compound & theory & result \\
\hline
Cu Σ17(410) GB with interstitial S at site 1 & LDA (SIESTA, on a learned potential's structure, single-ζ) & GB resistance-area product (RA) 0.695 fΩ m² \\
P jump along the O-Si⁴⁺-O unit around site 34 (Si-O-Si bond angles of 155° and 145°) in model E of the Si(111)-SiO$_{2}$ interface at a strain of +3.7% and a total charge of +1 & HSE06 (CP2K, on a learned potential's structure) & E$_{form}$ vs. the atom in crystalline Si and a host of equal charge 1.82 eV \\